First-principles data

Mo((CH3)3CN)2(N(CH3)2)2 adsorbed on Mo(110) precovered with 9.1 CO per nm², 1.75 nm² cell; rev-vdW-DF2 (remark: this method missed its lab check on clean surfaces; it binds differently on the clean surface); ΔΔE_ads vs. clean surface (positive = weaker binding) 3.45 eV
OH adsorbed on Rh(111) precovered with 1.3 hfac per nm², 1.57 nm² cell, hfac: hexafluoroacetylacetonate; rev-vdW-DF2 (remark: this method missed its lab check on clean surfaces; the clean surface's cell may differ in width); ΔΔE_ads vs. clean surface (positive = weaker binding) -0.17 eV